DFT results

According to r2SCAN+rVV10, MoO2Cl2 adsorbed on a full inhibitor layer of (diethylamino)trimethylsilane (bound by SiMe3(NEt2) + H* → SiC3H9* + C4H11N; 2.7 per nm²) on OH-terminated amorphous Al2O3 (7.2 OH nm⁻²) (1.11 nm² of surface per supercell) (remark: one patch of a glass that a learned potential made; the slab has a lower form) has a shortest O–Al distance between the molecule and the surface (O in the molecule, Al in the surface) of 2.06 Å, an elevation of the precursor's Mo above the highest non-hydrogen atom of the undisturbed layer of -0.9 Å and a net QTAIM (Bader) charge of the adsorbed species of -0.05 e.